Computed values

[r²SCAN] NdAgAs₂ in P4/nmm: formation energy per atom = -0.9 eV/atom
[r²SCAN] Mg₂Pt₄ZnSi₃ in P4̄m2: L* = 82, a* (CIELAB colour) = 0.00, CIELAB b* (+ yellow, − blue) = 4, chroma C* = 4
[r2SCAN+rVV10] RbTl2VSe4 in I-42m: main component Vzz of the EFG tensor at Rb = -4.42 ×10²¹ V/m², EFG asymmetry (Rb) = 0.00, Rb quadrupolar coupling constant CQ (absolute value) = 14.3 MHz, highest nuclear quadrupole resonance frequency of rubidium = 7.13 MHz, main component Vzz of the EFG tensor at Tl = -13.7 ×10²¹ V/m², EFG asymmetry (Tl) = 0.29
[HSE] CeMgI₆ in P3̄1m: computed band-gap energy = 1.6 eV
[r2SCAN+U+rVV10 shifted to the HSE06 gap] KCaCrCl₆ in P3̄1c: refractive index perpendicular to the c axis at 589 nm = 1.74, nc(589 nm) = 1.72
[r2SCAN+rVV10] Nb₂TeSe₃ in P6̄m2: volume per atom = 24 Å^3/atom
[r2SCAN+U+rVV10 shifted to the HSE06 gap] Co(NH₃)₂Cl₂ in C2/m: static index of refraction (electronic only) = 1.71, high-frequency dielectric constant = 2.93, real part of the complex refractive index at 589 nm = 1.73, long-wavelength refractive-index anisotropy = 0.069, Δn at 589 nm = 0.075, Abbe number = 45
[r2SCAN shifted to the HSE06 gap] Al3BN4 in Cm: static index of refraction (electronic only) = 2.05, high-frequency dielectric constant = 4.20, real part of the complex refractive index at 589 nm = 2.08, long-wavelength refractive-index anisotropy = 0.026, Δn at 589 nm = 0.029, Abbe number = 44